DFT results

rev-vdW-DF2 predicts that BOC(CH3)(CHC(CH3)(O)) adsorbed on Pt(111) has a shortest B–Pt bond length between adsorbate and surface of 2.03 Å, a shortest C–Pt bond length between adsorbate and surface of 2.12 Å, a shortest O–Pt bond length between adsorbate and surface of 2.21 Å, an intra-adsorbate B–O bond length of 1.36 Å, a maximum O–C bond distance in the adsorbate of 1.46 Å and a longest C–C bond in the adsorbed species of 1.52 Å.